Simulation summary

Q: What does r2SCAN with a full core hole give for an O atom (of a hydroxyl; neighbours In at 2.09 Å (which has 5 O), In at 2.19 Å (6 O); H at 0.985 Å; 0.98 Å from the defect) at interstitial H (charge +1; as a hydroxyl; nearest metals In at 2.5 Å, In at 2.7 Å, In at 2.7 Å, In at 2.9 Å and Ga at 2.9 Å) in amorphous oxide with a metal composition of In:Ga:Zn = 3:2:1 (broadening width 1 eV, energies corrected to reproduce the experimental peak in ZnO) (remark: such values missed their lab check; a learned potential made the glass)?
A: The onset of the O K-edge absorption (where the cross-section reaches 0.25 Mb) is 533.41 eV, the centroid of the O K-edge absorption (over 528 to 548 eV) is 539.23 eV, the peak energy of the O K-edge absorption (1st of 2 peaks) is 539.0 eV and the peak energy of the O K-edge absorption (2nd of 2 peaks) is 545.6 eV.

Task: estimate the r2SCAN with a full core hole result for an O atom (of a hydroxyl; neighbours Ga at 1.91 Å (which has 4 O), Zn at 2.23 Å (5 O), In at 2.30 Å (6 O); H at 1.012 Å; 1.01 Å from the defect) at interstitial H (charge +1; as a hydroxyl; nearest metals Ga at 2.2 Å, Zn at 2.4 Å, Zn at 2.6 Å, Ga at 2.9 Å and In at 2.9 Å) in amorphous oxide with a metal composition of In:Ga:Zn = 2:1:3 (broadening width 1 eV, energies corrected to reproduce the experimental peak in ZnO) (remark: such values missed their lab check; a learned potential made the glass).
Answer: onset of the O K-edge absorption (where the cross-section reaches 0.25 Mb) 533.56 eV, centroid of the O K-edge absorption (over 528 to 548 eV) 539.51 eV, peak energy of the O K-edge absorption (1st of 3 peaks) 536.6 eV, peak energy of the O K-edge absorption (2nd of 3 peaks) 539.2 eV and peak energy of the O K-edge absorption (3rd of 3 peaks) 545.6 eV

Task: estimate the r2SCAN with half a core hole result for an O atom (neighbours Ga at 1.85 Å (which has 4 O), Ga at 1.87 Å (4 O), Ga at 1.97 Å (5 O)) (the higher in binding energy of 2 such) in amorphous GaZnO_x (Ga/Zn = 2/1) (quenched, defect-free, sample ID 3, 1 eV broadening applied, energy calibrant: measured ZnO peak) (remark: such values missed their lab check; a learned potential made the glass).
Answer: onset of the O K-edge absorption (where the cross-section reaches 0.25 Mb) 533.25 eV, centroid of the O K-edge absorption (over 528 to 548 eV) 539.09 eV, peak energy of the O K-edge absorption (1st of 3 peaks) 535.8 eV, peak energy of the O K-edge absorption (2nd of 3 peaks) 538.6 eV and peak energy of the O K-edge absorption (3rd of 3 peaks) 543.8 eV

Q: What does LAK with a full core hole on r2SCAN geometries give for an O atom (neighbours Ga at 1.85 Å (which has 4 O), Ga at 2.00 Å (6 O), Zn at 2.04 Å (4 O), Zn at 2.18 Å (3 O); 2.87 Å from the defect) at an O vacancy (charge 0; the missing O was bonded to 1 Ga and 2 Zn; nearest metals Zn at 1.4 Å, Ga at 1.7 Å, Zn at 1.9 Å, Ga at 3.1 Å and Ga at 3.4 Å) in amorphous GaZnO_x (Ga/Zn = 1/1) (broadening width 1 eV, energies corrected to reproduce the experimental peak in ZnO) (remark: such values missed their lab check; a learned potential made the glass)?
A: The onset of the O K-edge absorption (where the cross-section reaches 0.25 Mb) is 532.56 eV, the centroid of the O K-edge absorption (over 528 to 548 eV) is 538.51 eV, the peak energy of the O K-edge absorption (1st of 2 peaks) is 535.2 eV and the peak energy of the O K-edge absorption (2nd of 2 peaks) is 540.2 eV.

Q: What does r2SCAN with a full core hole give for an O atom (neighbours In at 2.04 Å (which has 6 O), In at 2.05 Å (5 O), In at 2.11 Å (5 O)) in amorphous InZnO_x (In/Zn = 2/1) (quenched, defect-free, sample ID 8, 1 eV broadening applied, energy calibrant: measured ZnO peak) (remark: such values missed their lab check; a learned potential made the glass)?
A: The onset of the O K-edge absorption (where the cross-section reaches 0.25 Mb) is 531.56 eV, the centroid of the O K-edge absorption (over 528 to 548 eV) is 538.26 eV, the peak energy of the O K-edge absorption (1st of 2 peaks) is 533.0 eV and the peak energy of the O K-edge absorption (2nd of 2 peaks) is 536.5 eV.

Q: What does r2SCAN with a full core hole give for an O atom (of a hydroxyl; neighbours Zn at 1.95 Å (which has 4 O), Zn at 1.97 Å (4 O), Zn at 2.03 Å (4 O); H at 1.028 Å; 1.03 Å from the defect) at interstitial H (charge +1; as a hydroxyl; nearest metals Zn at 2.3 Å, Zn at 2.4 Å, Zn at 2.6 Å, Zn at 2.6 Å and Zn at 2.6 Å) in amorphous InZnO_x (In/Zn = 1/2) (broadening width 1 eV, energies corrected to reproduce the experimental peak in ZnO) (remark: such values missed their lab check; a learned potential made the glass)?
A: The onset of the O K-edge absorption (where the cross-section reaches 0.25 Mb) is 533.73 eV, the centroid of the O K-edge absorption (over 528 to 548 eV) is 539.72 eV, the peak energy of the O K-edge absorption (1st of 2 peaks) is 537.0 eV and the peak energy of the O K-edge absorption (2nd of 2 peaks) is 539.7 eV.

Task: estimate the r2SCAN with half a core hole result for an O atom (neighbours Ga at 1.86 Å (which has 4 O), Ga at 1.89 Å (4 O), In at 2.17 Å (6 O)) in amorphous InGaO_x (In/Ga = 1/2) (quenched, defect-free, sample ID 7, 1 eV broadening applied, energy calibrant: measured ZnO peak) (remark: such values missed their lab check; a learned potential made the glass).
Answer: onset of the O K-edge absorption (where the cross-section reaches 0.25 Mb) 532.66 eV, centroid of the O K-edge absorption (over 528 to 548 eV) 539.02 eV, peak energy of the O K-edge absorption (1st of 2 peaks) 534.8 eV and peak energy of the O K-edge absorption (2nd of 2 peaks) 539.3 eV

Q: What does r2SCAN with half a core hole give for the O atom (of those within 4 Å) whose 1s level changes most at an O vacancy (charge 0) in amorphous oxide with a metal composition of In:Ga:Zn = 5:1:6 (remark: such values missed their lab check; a learned potential made the glass; some sites may ionize in a larger cell; some sites include a lasting rearrangement of the glass)?
A: The onset of the O K-edge absorption (where the cross-section reaches 0.25 Mb, with 1 eV broadening, calibrated to ZnO's measured peak, mean over 26 sites) is 531.44 eV, the onset of the O K-edge absorption (where the cross-section reaches 0.25 Mb, with 1 eV broadening, calibrated to ZnO's measured peak, lowest of 26 sites) is 530.58 eV, the onset of the O K-edge absorption (where the cross-section reaches 0.25 Mb, with 1 eV broadening, calibrated to ZnO's measured peak, highest of 26 sites) is 532.40 eV, the scatter (1σ) of the onset of the O K-edge absorption (over 26 sites) is 0.55 eV, the onset of the O K-edge absorption (where the cross-section reaches 0.25 Mb, with 1 eV broadening, calibrated to ZnO's measured peak, mean over the 3 sites where it's bonded to 1 Ga and 3 Zn) is 532.18 eV and the onset of the O K-edge absorption (where the cross-section reaches 0.25 Mb, with 1 eV broadening, calibrated to ZnO's measured peak, mean over the 3 sites where it's bonded to 2 In, 1 Ga and 1 Zn) is 531.36 eV.

Q: What does LAK with a full core hole on r2SCAN geometries give for an O atom (neighbours Ga at 1.86 Å (which has 4 O), Zn at 1.86 Å (4 O), Ga at 1.90 Å (4 O)) in amorphous InGaZnO4 of low density (5.53 g/cm³) (defect-free, quenched sample 6, 1 eV broadening, energy scale calibrated to ZnO's measured peak) (remark: such values missed their lab check; a learned potential made the glass)?
A: The onset of the O K-edge absorption (where the cross-section reaches 0.25 Mb) is 532.24 eV, the centroid of the O K-edge absorption (over 528 to 548 eV) is 538.70 eV, the peak energy of the O K-edge absorption (1st of 3 peaks) is 534.2 eV, the peak energy of the O K-edge absorption (2nd of 3 peaks) is 537.3 eV and the peak energy of the O K-edge absorption (3rd of 3 peaks) is 543.6 eV.

Task: estimate the r2SCAN with half a core hole result for an O atom (of a hydroxyl; neighbours Ga at 1.89 Å (which has 4 O), In at 2.33 Å (6 O), In at 2.35 Å (6 O); H at 1.003 Å; 1.0 Å from the defect) at interstitial H (charge +1; as a hydroxyl; nearest metals Ga at 2.3 Å, In at 2.4 Å, Ga at 2.6 Å, In at 3.0 Å and In at 3.4 Å) in amorphous In-Ga oxide (In:Ga = 2:1) (1 eV broadening, energy scale calibrated to ZnO's measured peak) (remark: such values missed their lab check; a learned potential made the glass).
Answer: onset of the O K-edge absorption (where the cross-section reaches 0.25 Mb) 533.81 eV, centroid of the O K-edge absorption (over 528 to 548 eV) 540.40 eV, peak energy of the O K-edge absorption (1st of 3 peaks) 535.5 eV, peak energy of the O K-edge absorption (2nd of 3 peaks) 537.7 eV and peak energy of the O K-edge absorption (3rd of 3 peaks) 541.8 eV

Task: estimate the r2SCAN with a full core hole result for an O atom (neighbours Ga at 1.84 Å (which has 4 O), Zn at 1.88 Å (4 O), Ga at 1.93 Å (5 O)) in amorphous oxide with a metal composition of In:Ga:Zn = 1:4:1 (quenched, defect-free, sample ID 4, 1 eV broadening applied, energy calibrant: measured ZnO peak) (remark: such values missed their lab check; a learned potential made the glass).
Answer: onset of the O K-edge absorption (where the cross-section reaches 0.25 Mb) 532.72 eV, centroid of the O K-edge absorption (over 528 to 548 eV) 538.89 eV, peak energy of the O K-edge absorption (1st of 3 peaks) 534.1 eV, peak energy of the O K-edge absorption (2nd of 3 peaks) 537.6 eV and peak energy of the O K-edge absorption (3rd of 3 peaks) 546.3 eV

Task: estimate the r2SCAN with a full core hole result for an O atom (neighbours Ga at 1.87 Å (which has 4 O), Ga at 1.87 Å (4 O), Zn at 1.97 Å (4 O); 2.53 Å from the defect) at an O vacancy (charge 0; the missing O was bonded to 2 Ga and 1 Zn; nearest metals Ga at 1.4 Å, Ga at 1.6 Å, Zn at 2.3 Å, Ga at 2.8 Å and Ga at 3.2 Å) in amorphous Ga-Zn oxide (Ga:Zn = 5:1) (1 eV broadening, energy scale calibrated to ZnO's measured peak) (remark: such values missed their lab check; a learned potential made the glass).
Answer: onset of the O K-edge absorption (where the cross-section reaches 0.25 Mb) 532.99 eV, centroid of the O K-edge absorption (over 528 to 548 eV) 538.55 eV, peak energy of the O K-edge absorption (1st of 2 peaks) 535.4 eV and peak energy of the O K-edge absorption (2nd of 2 peaks) 546.1 eV

Q: What does r2SCAN with a full core hole give for an O atom (neighbours Ga at 1.87 Å (which has 4 O), Ga at 1.91 Å (3 O), Ga at 1.95 Å (5 O); 3.55 Å from the defect) at an O vacancy (charge 0; the missing O was bonded to 4 Ga; nearest metals Ga at 2.0 Å, Ga at 2.1 Å, Ga at 2.3 Å, Ga at 2.3 Å and Ga at 3.1 Å) in amorphous-phase Ga2O3 (broadening width 1 eV, energies corrected to reproduce the experimental peak in ZnO) (remark: such values missed their lab check; a learned potential made the glass)?
A: The onset of the O K-edge absorption (where the cross-section reaches 0.25 Mb) is 531.99 eV, the centroid of the O K-edge absorption (over 528 to 548 eV) is 538.79 eV, the peak energy of the O K-edge absorption (1st of 2 peaks) is 535.5 eV and the peak energy of the O K-edge absorption (2nd of 2 peaks) is 539.7 eV.

Task: estimate the r2SCAN with a full core hole result for an O atom (neighbours Zn at 2.06 Å (which has 4 O), In at 2.17 Å (5 O), In at 2.22 Å (6 O), In at 2.33 Å (5 O); 2.49 Å from the defect) at an O vacancy (charge 0; the missing O was bonded to 3 In and 1 Zn; nearest metals In at 2.1 Å, Zn at 2.1 Å, In at 2.1 Å, In at 2.4 Å and In at 3.8 Å) in amorphous InZnO_x (In/Zn = 5/1) (broadening width 1 eV, energies corrected to reproduce the experimental peak in ZnO) (remark: such values missed their lab check; a learned potential made the glass; it may ionize in a larger cell).
Answer: onset of the O K-edge absorption (where the cross-section reaches 0.25 Mb) 531.33 eV, centroid of the O K-edge absorption (over 528 to 548 eV) 537.78 eV, peak energy of the O K-edge absorption (1st of 2 peaks) 533.2 eV and peak energy of the O K-edge absorption (2nd of 2 peaks) 538.2 eV

Task: estimate the r2SCAN with a full core hole result for an O atom (neighbours Zn at 1.86 Å (which has 4 O), Zn at 1.89 Å (4 O), Zn at 1.89 Å (4 O)) in amorphous In-Ga-Zn oxide (In:Ga:Zn = 1:3:6) (defect-free, quenched sample 7, 1 eV broadening, energy scale calibrated to ZnO's measured peak) (remark: such values missed their lab check; a learned potential made the glass).
Answer: onset of the O K-edge absorption (where the cross-section reaches 0.25 Mb) 531.74 eV, centroid of the O K-edge absorption (over 528 to 548 eV) 538.77 eV, peak energy of the O K-edge absorption (1st of 4 peaks) 533.3 eV, peak energy of the O K-edge absorption (2nd of 4 peaks) 536.3 eV, peak energy of the O K-edge absorption (3rd of 4 peaks) 542.3 eV and peak energy of the O K-edge absorption (4th of 4 peaks) 545.5 eV

Task: estimate the LAK with a full core hole on r2SCAN geometries result for an O atom (neighbours In at 2.02 Å (which has 4 O), In at 2.08 Å (6 O), In at 2.18 Å (6 O)) in amorphous In-Ga-Zn oxide (In:Ga:Zn = 2:3:1) (defect-free, quenched sample 4, 1 eV broadening, energy scale calibrated to ZnO's measured peak) (remark: such values missed their lab check; a learned potential made the glass).
Answer: onset of the O K-edge absorption (where the cross-section reaches 0.25 Mb) 530.91 eV, centroid of the O K-edge absorption (over 528 to 548 eV) 538.39 eV, peak energy of the O K-edge absorption (1st of 4 peaks) 533.1 eV, peak energy of the O K-edge absorption (2nd of 4 peaks) 537.7 eV, peak energy of the O K-edge absorption (3rd of 4 peaks) 540.3 eV and peak energy of the O K-edge absorption (4th of 4 peaks) 545.2 eV

Q: What does r2SCAN with a full core hole give for an O atom (neighbours Ga at 1.85 Å (which has 4 O), Ga at 1.92 Å (5 O), Ga at 1.98 Å (5 O)) in amorphous In-Ga oxide (In:Ga = 1:5) (defect-free, quenched sample 1, 1 eV broadening, energy scale calibrated to ZnO's measured peak) (remark: such values missed their lab check; a learned potential made the glass)?
A: The onset of the O K-edge absorption (where the cross-section reaches 0.25 Mb) is 532.46 eV, the centroid of the O K-edge absorption (over 528 to 548 eV) is 538.99 eV, the peak energy of the O K-edge absorption (1st of 3 peaks) is 534.1 eV, the peak energy of the O K-edge absorption (2nd of 3 peaks) is 538.5 eV and the peak energy of the O K-edge absorption (3rd of 3 peaks) is 542.8 eV.

Task: estimate the r2SCAN with half a core hole result for an O atom (neighbours Zn at 1.94 Å (which has 4 O), Zn at 1.96 Å (4 O), Zn at 2.01 Å (4 O), Zn at 2.01 Å (3 O); 2.4 Å from the defect) at an O vacancy (charge 0; the missing O was bonded to 2 In and 1 Zn; nearest metals Zn at 1.2 Å, In at 1.9 Å, In at 2.1 Å, Zn at 3.2 Å and Zn at 3.4 Å) in amorphous In-Zn oxide (In:Zn = 1:3) (1 eV broadening, energy scale calibrated to ZnO's measured peak) (remark: such values missed their lab check; a learned potential made the glass).
Answer: onset of the O K-edge absorption (where the cross-section reaches 0.25 Mb) 532.18 eV, centroid of the O K-edge absorption (over 528 to 548 eV) 538.96 eV, peak energy of the O K-edge absorption (1st of 4 peaks) 534.8 eV, peak energy of the O K-edge absorption (2nd of 4 peaks) 537.4 eV, peak energy of the O K-edge absorption (3rd of 4 peaks) 543.2 eV and peak energy of the O K-edge absorption (4th of 4 peaks) 546.1 eV

Q: What does r2SCAN with a full core hole give for an O atom (neighbours Ga at 1.84 Å (which has 4 O), Ga at 1.84 Å (4 O), Zn at 1.96 Å (4 O)) in amorphous GaZnO_x (Ga/Zn = 1/2) (quenched, defect-free, sample ID 1, 1 eV broadening applied, energy calibrant: measured ZnO peak) (remark: such values missed their lab check; a learned potential made the glass)?
A: The onset of the O K-edge absorption (where the cross-section reaches 0.25 Mb) is 532.80 eV, the centroid of the O K-edge absorption (over 528 to 548 eV) is 538.74 eV and the peak energy of the O K-edge absorption (the only peak) is 535.9 eV.

Task: estimate the r2SCAN with half a core hole result for an O atom (neighbours Ga at 1.85 Å (which has 5 O), Zn at 1.89 Å (4 O), Zn at 1.97 Å (4 O), Zn at 2.14 Å (4 O)) in amorphous GaZnO_x (Ga/Zn = 1/5) (quenched, defect-free, sample ID 6, 1 eV broadening applied, energy calibrant: measured ZnO peak) (remark: such values missed their lab check; a learned potential made the glass).
Answer: onset of the O K-edge absorption (where the cross-section reaches 0.25 Mb) 532.70 eV, centroid of the O K-edge absorption (over 528 to 548 eV) 539.23 eV, peak energy of the O K-edge absorption (1st of 2 peaks) 536.7 eV and peak energy of the O K-edge absorption (2nd of 2 peaks) 540.4 eV

Q: What does r2SCAN with a full core hole give for an O atom (neighbours Ga at 1.92 Å (which has 4 O), In at 2.11 Å (5 O), In at 2.17 Å (5 O), In at 2.27 Å (6 O)) in amorphous oxide with a metal composition of In:Ga:Zn = 2:1:1 (quenched, defect-free, sample ID 5, 1 eV broadening applied, energy calibrant: measured ZnO peak) (remark: such values missed their lab check; a learned potential made the glass)?
A: The onset of the O K-edge absorption (where the cross-section reaches 0.25 Mb) is 532.02 eV, the centroid of the O K-edge absorption (over 528 to 548 eV) is 538.46 eV, the peak energy of the O K-edge absorption (1st of 2 peaks) is 533.8 eV and the peak energy of the O K-edge absorption (2nd of 2 peaks) is 538.7 eV.

Task: estimate the r2SCAN with a full core hole result for an O atom (neighbours In at 2.06 Å (which has 5 O), In at 2.14 Å (5 O), In at 2.14 Å (5 O)) in amorphous InGaO_x (In/Ga = 3/1) (quenched, defect-free, sample ID 8, 1 eV broadening applied, energy calibrant: measured ZnO peak) (remark: such values missed their lab check; a learned potential made the glass).
Answer: onset of the O K-edge absorption (where the cross-section reaches 0.25 Mb) 531.10 eV, centroid of the O K-edge absorption (over 528 to 548 eV) 538.41 eV, peak energy of the O K-edge absorption (1st of 5 peaks) 532.6 eV, peak energy of the O K-edge absorption (2nd of 5 peaks) 535.9 eV, peak energy of the O K-edge absorption (3rd of 5 peaks) 538.3 eV and peak energy of the O K-edge absorption (4th of 5 peaks) 544.1 eV